Calculated properties

YBi7Au8O24 (Pm, No. 6) was studied in r²SCAN with the gap of HSE06, with independent particles, where its imaginary part of the film's refractive index at 633 nm equals 0.00 and its index of refraction of the film at 633 nm equals 2.64. Zn2W3O8 (P63mc) was studied in r²SCAN with the gap of HSE06, with independent particles, where its imaginary part of the film's refractive index at 633 nm equals 0.00 and its index of refraction of the film at 633 nm equals 2.56. Within r²SCAN with the gap of HSE06, with independent particles, LaBiO2S (Cmcm) is found to have an imaginary part of the film's refractive index at 633 nm of 0.00 and an index of refraction of the film at 633 nm of 2.63. Within r²SCAN with the gap of HSE06, with independent particles, Cd3SiP2S2 (P-4m2, No. 115) is found to have an imaginary part of the film's refractive index at 633 nm of 0.06 and an index of refraction of the film at 633 nm of 2.76. Within r²SCAN+rVV10 with the gap of HSE06, with independent particles, PbHg3Ti4O12 (R-3) is found to have an imaginary part of the film's refractive index at 633 nm of 0.00 and an index of refraction of the film at 633 nm of 2.67. Within r²SCAN with the gap of HSE06, with independent particles, CaHgTi2O6 (I-42m) is found to have an imaginary part of the film's refractive index at 633 nm of 0.00 and an index of refraction of the film at 633 nm of 2.55. Within r²SCAN with the gap of HSE06, with independent particles, Zn2BeTe3 (Cc, No. 9) is found to have an imaginary part of the film's refractive index at 633 nm of 0.00 and an index of refraction of the film at 633 nm of 2.87.